Computed values

PET-OMAD, harmonic, on a structure that the potential relaxed and DFT didn't gives cubic ZrO2 (remark: without LO-TO splitting) a highest-frequency Γ mode without LO–TO splitting of 562 1/cm. In the lab, ZrO2 (monoclinic, P21/c) shows a highest zone-centre phonon of 757 cm⁻¹ (highest Raman-active mode, Raman spectroscopy).
PBEsol, harmonic, on the crystal relaxed again in that predicts that tetragonal BiOBr (P4/nmm) (remark: without LO-TO splitting) has a highest-frequency Γ mode without LO–TO splitting of 461 1/cm.